Crystal & Theory & Remark & Standard deviation of the (+1/-1) charge transition level over sites [eV] & Standard deviation of the (+1/0) charge transition level over sites [eV] & Standard deviation of the (0/-1) charge transition level over sites [eV] & std. dev. among sites of the +1/-1 transition energy level w.r.t. the VBM [eV] & std. dev. among sites of the +1/0 transition energy level w.r.t. the VBM [eV] & std. dev. among sites of the 0/-1 transition energy level w.r.t. the VBM [eV] \\
\hline
N_O defect in amorphous InGaZnO4 & HSE06 (relaxed in HSE06) & a learned potential made the glass; not checked against measurements, and a related check on crystals missed & 0.23 & 0.38 & 0.31 & 0.24 & 0.40 & 0.33 \\